With r2SCAN, we obtain for a-InGaZnO (In:Ga:Zn = 3:1:1) with one O atom replaced by F (In–O bond distances of 2.06, 2.06 and 2.17 Å at this oxygen site before the defect is introduced) (remark: a learned potential made the glass; not checked against measurements; one site in one model; one of its charges may have a lower form; in a larger cell the conduction band may take its electrons; it settled at another place or with other bonds; includes a lasting rearrangement of the glass) a (-1/+1) transition level below the conduction band of -0.74 eV.
With r2SCAN, we obtain for the Ar atom at the Σ3 twist boundary on the (110) plane of bcc Mo (1 solute atom per 0.84 nm²) (remark: not checked against measurements) an energy change on moving the solute from a substitutional site in bulk Mo to its most stable site on either fracture surface of -8.56 eV.
With LC-ωPBE-D3(BJ)/SMD//B3LYP-D4 with no outer waters, we obtain for the formation of [Hg(C<sub>3</sub>H<sub>2</sub>O<sub>4</sub>)<sub>2</sub>(H<sub>2</sub>O)]²⁻ from [Hg(C<sub>3</sub>H<sub>3</sub>O<sub>4</sub>)(OH)(H<sub>2</sub>O)<sub>2</sub>] and C<sub>3</sub>H<sub>2</sub>O<sub>4</sub>²⁻ with release of 2 H<sub>2</sub>O in aqueous solution (ligand, in any protonation state: malonate) (remark: the same calculation in ωB97M-V/SMD missed its lab check; the method's mean absolute error on like measurements is 10.4 log units) a common logarithm of the equilibrium binding constant at 25 °C of 8.2.
With r2SCAN with half a core hole, we obtain for an O atom (neighbours In at 2.06 Å (which has 5 O), In at 2.10 Å (6 O), In at 2.15 Å (6 O), In at 2.23 Å (5 O)) in amorphous In-Ga-Zn-O (In:Ga:Zn = 4:1:1) (undefected host, quenched structure no. 6, broadening width 1 eV, energies corrected to reproduce the experimental peak in ZnO) (remark: not checked against measurements; a learned potential made the glass) an oxygen K-edge photoabsorption cross section at peak 1 of 3 of 1.12 Mb, a cross section at the 2nd of 3 maxima in the O K-edge NEXAFS of 1.14 Mb and an O K-edge absorption cross section at the 3rd of 3 peaks of 0.36 Mb.
Calculations on NH adsorbed on NH-covered Rh(211) (initial coverage 9.4 per nm²) (slab area 1.07 × 10⁻¹⁴ cm² per cell) with RPBE//rev-vdW-DF2 (remark: the same calculation in rev-vdW-DF2 missed its lab check on clean surfaces) yield an energy of formation from NH<sub>3</sub>(g) and H<sub>2</sub>(g) of 1.64 eV and a shift in adsorption energy vs. the clean surface (positive if weaker) of 1.39 eV.
With HISS, we obtain for near-interface V_O, monoclinic HfO<sub>2</sub>(001) on amorphous SiO<sub>2</sub> (1.5 Å inside the m-HfO<sub>2</sub> layer, measured from interface 1) (remark: one site in one model; the defect moves or rebonds away from this site; its rebonding leaves an atom further out short of a bond; the same calculation in HSE06 missed its lab check) a defect level (+2/0) measured from the valence band edge of monoclinic HfO<sub>2</sub> of 4.69 eV and a defect level (0/-2) measured from the valence band edge of monoclinic HfO<sub>2</sub> of 6.17 eV.
Calculations on near-interface H interstitial in Si<sub>3</sub>N<sub>4</sub>/Si(111) (site in a-Si<sub>3</sub>N<sub>4</sub> at 0.6 Å from interface no. 1, bound to 1 N in the +1 state and to 1 Si in the -1 state) with HSE06 (remark: one site in one model; one charge is only metastable; its rebonding leaves an atom further out short of a bond; its depth differs with its charge; this method missed its lab check) yield a defect level (+1/0) above E<sub>V</sub> of silicon of 3.44 eV, a separation of the Si conduction-band bottom from the +1/0 charge-state transition level, E<sub>CBM</sub> − ε of -2.31 eV, a thermodynamic charge-state transition energy (+1/0) measured from the valence band top of amorphous Si<sub>3</sub>N<sub>4</sub> of 4.93 eV and an energy from the +1/0 transition level up to the amorphous Si<sub>3</sub>N<sub>4</sub> CBM of -0.48 eV.
With PBEsol ΔSCF on r2SCAN+rVV10 geometries, we obtain for a surface O atom (bonded to H and Al, and to Al of the adsorbate; donating an H bond to O; 0.2 Å above the adsorbate-free surface's top heavy atom) beside the adsorbed product of the step O-AlMe2* + H2O2 → O-AlMe(OMe)* + H2O (earlier: AlMe3 monomer binds at O-H and loses Me as CH4) on hydroxylated α-Al<sub>2</sub>O<sub>3</sub>(0001) termination with 15.3 μ-OH/nm² (θ = 0.73 nm⁻²) (remark: its lab check passed, but had no case like this; the product may have lower forms) an O 1s binding energy (referenced to the vacuum level of the adsorbate-free surface, calibrated to one measured line) of 536.17 eV and a binding energy offset of the oxygen 1s photoemission peak from the substrate's own peak of 1.83 eV.
With r2SCAN-D4//ωB97X-D3(BJ), we obtain for the gas-phase reaction WCl5 + cyclo[OSiH2OSiH2OSiH2OSiH2] → W(OSiH2OSiH2OSiH2OSiH2Cl)Cl4 (second reactant: a molecular model of a siloxane ring of four Si; surface modeled: silica) (remark: not checked against measurements; the new group bends back onto the metal, which a surface may not allow; strong spin-orbit coupling is left out) an enthalpy of reaction at 298 K of -49.3 kJ/mol.
Calculations on the etch step (*O)SiF3 + HF(g) + H2O(g) → *OH + H2O(g) + SiF4(g) (HF breaking the last Si-O back bond, with H2O as the proton's relay; once the site has reacted with 2 HF) on α-quartz SiO<sub>2</sub> (10-10) slab, vicinal silanol coverage 7.6 nm⁻² (simulation box with 1.31 nm² in-plane area) with rev-vdW-DF2//r2SCAN+rVV10 (remark: not checked against measurements) yield a simultaneous adsorption energy of both reactant molecules (below zero when bound) of -1.26 eV, an energy of the separated products relative to the separated reactants of -0.28 eV, a reaction energy ΔE at the most favourable site found (isolated reactants to isolated products) of -0.32 eV, a reaction energy ΔE<sub>r</sub> (free reactants to adsorbed products, desorption excluded) of -0.75 eV and a ΔE<sub>des</sub> for removal of both gas-phase products of 0.47 eV.
With r2SCAN+rVV10, we obtain for a cluster of 3 Re atoms on a MoTe<sub>2</sub> monolayer (most stable flat-lying geometry) (remark: the flat form isn't level) a shortest Re-Re bond length in the cluster of 2.18 angstrom, a shortest adsorbate–Te(surface) distance of 2.57 angstrom, a sum of the Bader charges of the cluster atoms of 0.22 e, a net Hirshfeld spin moment of the cluster of 1.1 μ_B and an energy to detach the cluster from the support with its shape held frozen (positive if bound) of 3.75 eV.
Calculations on gaseous Hf(GeH3)(NMe2)3 (name: tris(dimethylamido)(germyl)hafnium) with ωB97M-V//ωB97X-D3(BJ) (remark: not checked against measurements) yield a vertical IP of 8.24 eV and an adiabatic ionization energy of 7.63 eV.
With rev-vdW-DF2, we obtain for an ordered monolayer of the alcohol C12H26O (R-OH → RO* + H*, R = dodecyl, H* on a surface anion) on clean rutile TiO<sub>2</sub>(110) (2.61 molecules/nm², 1 per cell) (remark: not checked against measurements; sensitive to the slab's thickness) a per-molecule reaction energy ΔE<sub>r</sub> (from the uncoated surface and gaseous reactant, ΔE<sub>r</sub> < 0 favorable) of -2.02 eV and a monolayer formation energy per unit area from the uncoated surface and the gas (negative if favourable) of -5.3 eV/nm².
With r2SCAN with a full core hole, we obtain for an O atom (neighbours Ga at 1.81 Å (which has 4 O), Zn at 1.95 Å (4 O), Zn at 1.95 Å (4 O)) in amorphous In-Ga-Zn-O (In:Ga:Zn = 1:1:4) (undefected host, quenched structure no. 5, broadening width 1 eV, energies corrected to reproduce the experimental peak in ZnO) (remark: such values missed their lab check; a learned potential made the glass) a rising-edge energy at 0.25 Mb in the O K-edge absorption spectrum of 532.05 eV, a centroid energy of the O K-edge absorption spectrum between 528 and 548 eV of 538.48 eV, an O K-edge NEXAFS peak position (1st of 3) of 535.4 eV, an energy position of oxygen K-edge XANES peak 2 of 3 of 539.8 eV and a position of the 3rd of 3 oxygen K-edge X-ray absorption peaks of 542.4 eV.
With r2SCAN, we obtain for a vanadium substitutional on Ga in monoclinic Ga<sub>2</sub>O<sub>3</sub> (Ga site type: 6 × O at mean 2.00 Å, spin polarization 1 μB at q = +1 and 2 μB at q = 0) (remark: the host also self-traps holes; such energies were too low in their lab check) a vertical transition energy for radiative hole capture, initial charge state 0 of 1.00 eV and a vertical excitation energy from the VBM to the defect level, initial charge state +1 of 2.78 eV.
With HSEsol, we obtain for the Li<sub>Mg</sub>–Li<sub>Mg</sub> pair in B1 MgO (lowest-energy structure taken separately for each charge) (remark: the pair may not be bound; not checked against measurements) a (-2/-1) double acceptor level above the valence band of 0.98 eV, a d(E<sub>T</sub> − E<sub>V</sub>)/dp, -1/-2 level of 11 meV/GPa and a rate of change with pressure of E<sub>C</sub> − E<sub>T</sub> for the (-1/-2) level of 53 meV/GPa.